Computed values

Ca6N3HI2 in P-3m1; r2SCAN meta-GGA; formation energy: -1.2 eV/atom
PtBi2CaO6 in R3; r2SCAN with spin–orbit coupling; hole-band spin splitting: 210 meV; magnitude of the conduction-band spin splitting: 110 meV; conduction-band spin-splitting coefficient α: 0.67 eV Å
CrMgAc2O6 in P21/c; r2SCAN+U; average electron effective mass: 6.90 mₑ
Ag5MgSb in P4/mmm; r2SCAN meta-GGA; small-sphere absorption in water over the 400–700 nm range: 22 μm²/μm³; small-sphere absorption in water over the 700–1350 nm range: 2.7 μm²/μm³
La5BaTe8 in I-4; r2SCAN+rVV10; V/N: 33 A^3/atom
Sc3FeAl3Ge2 in P-62m; r2SCAN meta-GGA; magnetization M: 0.0 μB/atom
VCaB4 in P6/mmm; r2SCAN meta-GGA; occupation n_3d per V atom: 3.8; EF-referenced center of mass of the occupied V 3d partial DOS: -2.95 eV; occupation n_2p per B atom: 2.7; EF-referenced center of mass of the occupied B 2p partial DOS: -4.46 eV
SrGeI4 in C2/m; HSE06 hybrid DFT; calculated direct gap Eg^dir: 3.22 eV; calculated SOC-corrected band gap: 2.84 eV; calculated spin-orbit-corrected direct band-gap energy: 3.06 eV
CrBa2N3 in P-1; r2SCAN meta-GGA; magnetization M: 0.0 μB/atom
La12Ni6Ga in Im-3; r2SCAN meta-GGA; color coordinate L*: 80; CIE 1976 a* coordinate: 0.00; yellowness (b*): 4; CIELAB chroma C*: 4
GaAu2MgLa in I-4m2; r2SCAN meta-GGA; imaginary part of the interband dielectric function at 3 eV: 11; imaginary part of the interband dielectric function at 5 eV: 5.9
Sn3YLa5 in P63/mcm; r2SCAN meta-GGA; absolute value of the spin moment μS at the Y site (SOC included): 0.63 μ_B; net spin magnetisation including spin-orbit coupling: 5.18 μB per formula unit
LuSc2N3 in P-3m1; r2SCAN with spin–orbit coupling; hole-band spin splitting: 0.00 meV; coefficient α of the SOC-induced valence-band spin splitting: 0.00 eV Å; magnitude of the conduction-band spin splitting: 0.00 meV; conduction-band spin-splitting coefficient α: 0.00 eV Å
SnICl in Pnma; HSE06 hybrid DFT; calculated direct gap Eg^dir: 3.15 eV; calculated SOC-corrected band gap: 2.97 eV; calculated spin-orbit-corrected direct band-gap energy: 2.98 eV
CrP4O12 in P-1; r2SCAN+U; V/N: 13 A^3/atom
Cs2CrN5O15 in P3221; r2SCAN+U; hole effective mass along c: 8.9 mₑ
HfGa2BaCl8 in P2/m; r2SCAN+rVV10 shifted to the HSE06 gap; refractive index n at 26° from [100] (λ = 589 nm): 1.90; n (E ∥ b, λ = 589 nm): 2.01; n(589 nm) at 46° from c: 2.08
Sm3Pm5N8 in R-3m; r2SCAN meta-GGA; effective mass of holes in the a–b plane: 0.44 mₑ; hole effective mass along c: 0.45 mₑ
GaCa in I4/mmm; r2SCAN meta-GGA; small-sphere absorption in water over the 400–700 nm range: 23 μm²/μm³; small-sphere absorption in water over the 700–1350 nm range: 4.9 μm²/μm³
YNaGe2Br8 in P-1; r2SCAN with spin–orbit coupling; electronic band gap at the r2SCAN+SOC level: 2.98 eV
MgFeSe2O8 in I-4m2; r2SCAN+U; shear elastic modulus: 33.8 GPa; modulus of elasticity: 90.6 GPa; Poisson's ratio (μ): 0.34; ρ_calc: 4.34 g/cm^3; bulk modulus −V(∂P/∂V): 85.1 GPa; universal elastic anisotropy (AU): 1.3
Mg2VPd9 in P4/mmm; r2SCAN meta-GGA; electric field gradient (EFG) Vzz at magnesium nuclei: 0.15 ×10²¹ V/m²; Mg quadrupolar asymmetry parameter ηQ: 0.00; unsigned quadrupole coupling constant (QCC) of Mg: 0.736 MHz; highest ν_NQR(Mg): 0.221 MHz; electric field gradient (EFG) Vzz at vanadium nuclei: 0.70 ×10²¹ V/m²; V quadrupolar asymmetry parameter ηQ: 0.00
AsTe3 in R-3m; r2SCAN+rVV10; resistivity–mean free path product along the worst axis: 7.32 ×10⁻¹⁶ Ω m²
Cu4Zr2ScSi4 in Immm; r2SCAN meta-GGA; distance between the nearest copper and silicon atoms: 2.35 Å; distance between the nearest scandium and silicon atoms: 2.79 Å; distance between the nearest zirconium and silicon atoms: 2.83 Å